First-principles data

Task: estimate the r²SCAN result for SrLaTeSe (R3m).
Answer: DOS within ~0.2 eV of EF 0.478 states/eV per atom and mean carrier speed at the Fermi energy 4.875 10⁵ m/s

Task: estimate the v2-sregTM result for PtCu2Al (I-4m2).
Answer: DOS within ~0.2 eV of EF 0.338 states/eV per atom and mean carrier speed at the Fermi energy 7.914 10⁵ m/s

Task: estimate the HSE result for the (100) SrMgIn3 surface (I-4m2) (d_slab = 9.3 Å) (remark: doubtful).
Answer: DOS within ~0.2 eV of EF 0.379 states/eV per atom

Task: estimate the HISS result for SrCu3 (P6_3/mmc).
Answer: DOS within ~0.2 eV of EF 0.309 states/eV per atom

Q: What does DFT-LDA give for the (100) Pd3In2Sb surface (Cmcm) (d_slab = 12.2 Å)?
A: The DOS within ~0.2 eV of EF is 0.516 states/eV per atom.

Task: estimate the TM result for the (110) surface of TiAgCuAl (P4mm) (6.0 Å film).
Answer: DOS within ~0.2 eV of EF 0.901 states/eV per atom

Task: estimate the r²SCAN result for the (001) ZrIr2 surface (I4_1/amd) (d_slab = 12.3 Å).
Answer: DOS within ~0.2 eV of EF 0.731 states/eV per atom

Q: What does GGA-PBEsol give for the (110) surface of Mg3ZnIn2 (P4/mmm) (4.4 Å film)?
A: The DOS within ~0.2 eV of EF is 0.553 states/eV per atom.